Compound, System, Functional, Remark, Ordinary Hall coefficient R0 in the weak-field limit at 295 K (negative for electron-like carriers) [×10⁻¹⁰ m³/C]
LuRh₂ Laves phase, at the r2SCAN equilibrium geometry, HSE06 + Boltzmann transport with a constant relaxation time, the same calculation in r2SCAN missed its lab check on Hall coefficients for a constant mean free path, -0.893